First-principles data

| formula | case | method | remark | result |
|---|---|---|---|---|
| reduced-density amorphous InGaZnO4 (ρ = 4.75 g cm⁻³) | In atom (neighbours O at 2.00, 2.04, 2.06 and 2.32 Å; nearest metal Zn at 2.96 Å; 2.68 Å from the defect) at an O vacancy (charge +2; the missing O was bonded to 2 In and 1 Zn; nearest metals In at 2.5 Å, Zn at 2.6 Å, In at 2.7 Å, Ga at 3.3 Å and Ga at 3.6 Å) | LAK on r²SCAN geometries | such values missed their lab check, which had only other elements; a learned potential made the glass; the structure isn't a minimum in HSE06; includes a lasting rearrangement of the glass | ¹¹⁵In nuclear quadrupole coupling constant (C_Q) 459 MHz; η (EFG) 0.67 |
| amorphous In-Ga oxide (In:Ga = 1:1) | In atom (bonded to 5 O; 2.69 Å from the defect) at interstitial H (charge -1; as a hydroxyl; nearest metals Ga at 2.4 Å, Ga at 2.5 Å, In at 2.7 Å, In at 2.7 Å and Ga at 2.7 Å) | DFT (r2SCAN) | such values missed their lab check, which had only other elements; a learned potential made the glass; metals trap two of the electrons, and in HSE06 such forms are almost never as stable as charge +1; includes a lasting rearrangement of the glass | ¹¹⁵In nuclear quadrupole coupling constant (C_Q) 247 MHz; η (EFG) 0.40 |
| amorphous oxide with a metal composition of In:Ga:Zn = 4:2:3 | In atom (bonded to 4 O; to 5 O without the defect; 2.07 Å from the defect) at an O vacancy (charge 0; the missing O was bonded to 1 In, 1 Ga and 1 Zn; nearest metals Ga at 1.5 Å, Zn at 1.6 Å, In at 2.1 Å, In at 3.2 Å and In at 3.4 Å) | DFT (r2SCAN) | such values missed their lab check, which had only other elements; a learned potential made the glass | ¹¹⁵In nuclear quadrupole coupling constant (C_Q) -300 MHz; η (EFG) 0.54 |
| amorphous-phase In2O3 | In atom (bonded to 6 O at 2.11 to 2.30 Å), defect-free, quenched sample 3 | LAK on r²SCAN geometries | such values missed their lab check, which had only other elements; a learned potential made the glass; the sign means little, as η is near 1 | ¹¹⁵In nuclear quadrupole coupling constant (C_Q) -161 MHz |
| amorphous In-Zn oxide (In:Zn = 5:1) | In atom (bonded to 5 O; 2.03 Å from the defect) at an O vacancy (charge 0; the missing O was bonded to 4 In; nearest metals In at 2.0 Å, In at 2.1 Å, In at 2.3 Å, In at 2.4 Å and In at 3.5 Å) | HSE06 on r²SCAN geometries | such values missed their lab check, which had only other elements; a learned potential made the glass; it may ionize in a larger cell | ¹¹⁵In nuclear quadrupole coupling constant (C_Q) 245 MHz |
| amorphous oxide with a metal composition of In:Ga:Zn = 2:1:2 | In atom (bonded to 6 O; 2.38 Å from the defect) at interstitial H (charge -1; as a hydroxyl; nearest metals Ga at 2.3 Å, In at 2.4 Å, Zn at 2.7 Å, In at 2.7 Å and Zn at 2.8 Å) | HSE06 on r²SCAN geometries | such values missed their lab check, which had only other elements; a learned potential made the glass; it may ionize in a larger cell; metals trap two of the electrons, and in HSE06 such forms are almost never as stable as charge +1 | ¹¹⁵In nuclear quadrupole coupling constant (C_Q) 246 MHz |
| amorphous In-Ga-Zn oxide (In:Ga:Zn = 5:1:6) | In atom (bonded to 6 O at 2.12 to 2.26 Å), defect-free, quenched sample 4 | r²SCAN with semicore states | such values missed their lab check, which had only other elements; a learned potential made the glass | ¹¹⁵In nuclear quadrupole coupling constant (C_Q) -183 MHz |
| amorphous oxide with a metal composition of In:Ga:Zn = 3:1:1 | In atom (with a share of the trapped electrons; neighbours O at 2.16, 2.22, 2.25, 2.32 and 2.33 Å; nearest metal In at 2.88 Å; 1.8 Å from the defect) at an O vacancy (charge 0; the missing O was bonded to 3 In; nearest metals In at 1.7 Å, In at 1.8 Å, In at 2.2 Å, In at 3.2 Å and Ga at 3.6 Å) | HSE06 on r²SCAN geometries | such values missed their lab check, which had only other elements; a learned potential made the glass | ¹¹⁵In nuclear quadrupole coupling constant (C_Q) 188 MHz; η (EFG) 0.77 |
| non-crystalline In-Ga oxide of metal composition In:Ga = 1:2 | In atom (bonded to 6 O; 3.87 Å from the defect) at interstitial H (charge -1; as H on metal; nearest metals In at 1.8 Å, Ga at 1.9 Å, Ga at 3.2 Å, In at 3.3 Å and Ga at 3.7 Å) | DFT (r2SCAN) | such values missed their lab check, which had only other elements; a learned potential made the glass; usually not the lowest form at this charge | ¹¹⁵In nuclear quadrupole coupling constant (C_Q) 165 MHz; η (EFG) 0.77 |
| amorphous In-Ga-Zn oxide (In:Ga:Zn = 1:1:4) | In atom (bonded to 6 O at 2.16 to 2.36 Å), defect-free, quenched sample 4 | HSE06 on r²SCAN geometries | such values missed their lab check, which had only other elements; a learned potential made the glass | ¹¹⁵In nuclear quadrupole coupling constant (C_Q) 195 MHz |
| amorphous oxide with a metal composition of In:Ga:Zn = 2:2:1 | In atom (bonded to 6 O at 2.10 to 2.31 Å), defect-free, quenched sample 4 | r²SCAN with semicore states | such values missed their lab check, which had only other elements; a learned potential made the glass | ¹¹⁵In nuclear quadrupole coupling constant (C_Q) 165 MHz |
| non-crystalline In-Zn oxide of metal composition In:Zn = 1:3 | In atom (bonded to 5 O; 3.64 Å from the defect) at interstitial H (charge -1; as a hydroxyl; nearest metals In at 2.3 Å, Zn at 2.4 Å, Zn at 2.6 Å, In at 2.7 Å and Zn at 2.7 Å) | DFT (r2SCAN) | such values missed their lab check, which had only other elements; a learned potential made the glass; it may ionize in a larger cell; metals trap two of the electrons, and in HSE06 such forms are almost never as stable as charge +1 | ¹¹⁵In nuclear quadrupole coupling constant (C_Q) 179 MHz; η (EFG) 0.72 |
| non-crystalline In-Zn oxide of metal composition In:Zn = 1:1 | In atom (bonded to 5 O; 3.76 Å from the defect) at interstitial H (charge +1; as a hydroxyl; nearest metals In at 2.6 Å, Zn at 2.6 Å, In at 2.7 Å, In at 2.9 Å and In at 3.0 Å) | DFT (r2SCAN) | such values missed their lab check, which had only other elements; a learned potential made the glass; includes a lasting rearrangement of the glass | ¹¹⁵In nuclear quadrupole coupling constant (C_Q) 167 MHz; η (EFG) 0.50 |
| amorphous oxide with a metal composition of In:Ga:Zn = 4:1:1 | In atom (bonded to 5 O; 3.23 Å from the defect) at interstitial H (charge -1; as H on metal; nearest metals In at 1.8 Å, In at 2.1 Å, Zn at 2.2 Å, Zn at 2.8 Å and Ga at 3.0 Å) | HSE06 on r²SCAN geometries | such values missed their lab check, which had only other elements; a learned potential made the glass; the structure isn't a minimum in HSE06; usually not the lowest form at this charge; the sign means little, as η is near 1 | ¹¹⁵In nuclear quadrupole coupling constant (C_Q) 173 MHz |
| amorphous oxide with a metal composition of In:Ga:Zn = 2:1:3 | In atom (bonded to 6 O; 3.96 Å from the defect) at interstitial H (charge -1; as H on metal; nearest metals Zn at 1.6 Å, Zn at 1.7 Å, In at 2.9 Å, In at 3.1 Å and Zn at 3.3 Å) | HSE06 on r²SCAN geometries | such values missed their lab check, which had only other elements; a learned potential made the glass; usually not the lowest form at this charge | ¹¹⁵In nuclear quadrupole coupling constant (C_Q) 298 MHz |
| non-crystalline In-Zn oxide of metal composition In:Zn = 1:5 | In atom (bonded to 6 O; 2.85 Å from the defect) at an O vacancy (charge +2; the missing O was bonded to 2 In and 2 Zn; nearest metals In at 1.8 Å, Zn at 2.2 Å, Zn at 2.5 Å, In at 2.9 Å and Zn at 3.2 Å) | LAK on r²SCAN geometries | such values missed their lab check, which had only other elements; a learned potential made the glass | ¹¹⁵In nuclear quadrupole coupling constant (C_Q) 180 MHz |
| amorphous oxide with a metal composition of In:Ga:Zn = 1:2:1 | In atom (bonded to 6 O; 3.54 Å from the defect) at interstitial H (charge +1; as a hydroxyl; nearest metals Ga at 2.5 Å, Ga at 2.5 Å, In at 2.6 Å, Ga at 2.9 Å and Ga at 3.3 Å) | HSE06 on r²SCAN geometries | such values missed their lab check, which had only other elements; a learned potential made the glass | ¹¹⁵In nuclear quadrupole coupling constant (C_Q) 197 MHz |
| amorphous oxide with a metal composition of In:Ga:Zn = 5:1:3 | In atom (bonded to 6 O; 2.80 Å from the defect) at interstitial H (charge -1; as a hydroxyl; nearest metals Zn at 2.7 Å, In at 2.8 Å, In at 2.8 Å, In at 2.8 Å and Zn at 2.9 Å) | HSE06 on r²SCAN geometries | such values missed their lab check, which had only other elements; a learned potential made the glass; it may ionize in a larger cell; metals trap two of the electrons, and in HSE06 such forms are almost never as stable as charge +1; includes a lasting rearrangement of the glass | ¹¹⁵In nuclear quadrupole coupling constant (C_Q) -318 MHz |
| amorphous In-Ga-Zn oxide (In:Ga:Zn = 3:1:2) | In atom (with a share of the trapped electrons; neighbours O at 2.05, 2.14, 2.15 and 2.37 Å; nearest metal In at 2.82 Å; 5.1 Å from the defect) at interstitial H (charge -1; as a hydroxyl; nearest metals Zn at 2.3 Å, In at 2.4 Å, In at 2.7 Å, In at 2.8 Å and In at 3.0 Å) | DFT (r2SCAN) | such values missed their lab check, which had only other elements; a learned potential made the glass; metals trap two of the electrons, and in HSE06 such forms are almost never as stable as charge +1; includes a lasting rearrangement of the glass | ¹¹⁵In nuclear quadrupole coupling constant (C_Q) -345 MHz; η (EFG) 0.22 |
| non-crystalline In-Ga oxide of metal composition In:Ga = 2:1 | In atom (with a share of the trapped electrons; neighbours O at 2.18, 2.18, 2.18 and 2.21 Å; nearest metal In at 2.82 Å; 1.88 Å from the defect) at an O vacancy holding one H (charge -1; as H on metal; the missing O was bonded to 2 In and 1 Ga; nearest metals In at 1.4 Å, In at 1.9 Å, Ga at 2.2 Å, In at 3.4 Å and In at 3.4 Å) | DFT (r2SCAN) | such values missed their lab check, which had only other elements; a learned potential made the glass; metals trap two of the electrons, and in HSE06 such forms are almost never as stable as charge +1 | ¹¹⁵In nuclear quadrupole coupling constant (C_Q) 281 MHz; η (EFG) 0.73 |
| amorphous oxide with a metal composition of In:Ga:Zn = 1:1:2 | In atom (neighbours O at 2.05, 2.14, 2.19, 2.22, 2.25 and 2.36 Å; nearest metal Zn at 3.01 Å; 2.95 Å from the defect) at interstitial H (charge +1; as a hydroxyl; nearest metals Zn at 2.4 Å, Zn at 2.6 Å, Zn at 2.9 Å, In at 2.9 Å and In at 3.4 Å) | DFT (r2SCAN) | such values missed their lab check, which had only other elements; a learned potential made the glass | ¹¹⁵In nuclear quadrupole coupling constant (C_Q) -220 MHz; η (EFG) 0.58 |
| amorphous oxide with a metal composition of In:Ga:Zn = 3:2:1 | In atom (bonded to 6 O at 2.07 to 2.41 Å), defect-free, quenched sample 2 | r²SCAN with semicore states | such values missed their lab check, which had only other elements; a learned potential made the glass | ¹¹⁵In nuclear quadrupole coupling constant (C_Q) 293 MHz |
| non-crystalline In-Zn oxide of metal composition In:Zn = 1:2 | In atom (bonded to 6 O; 3.31 Å from the defect) at an O vacancy (charge +2; the missing O was bonded to 4 In; nearest metals In at 2.4 Å, In at 2.4 Å, In at 2.5 Å, In at 2.7 Å and Zn at 3.0 Å) | LAK on r²SCAN geometries | such values missed their lab check, which had only other elements; a learned potential made the glass; the structure isn't a minimum in HSE06 | ¹¹⁵In nuclear quadrupole coupling constant (C_Q) 158 MHz |
| amorphous oxide with a metal composition of In:Ga:Zn = 10:1:1 | In atom (bonded to 5 O; to 6 O without the defect; 2.36 Å from the defect) at an O vacancy holding one H (charge +1; as H on metal; the missing O was bonded to 3 In; nearest metals In at 2.1 Å, In at 2.3 Å, In at 2.4 Å, In at 2.9 Å and Zn at 3.2 Å) | LAK on r²SCAN geometries | such values missed their lab check, which had only other elements; a learned potential made the glass | ¹¹⁵In nuclear quadrupole coupling constant (C_Q) -211 MHz |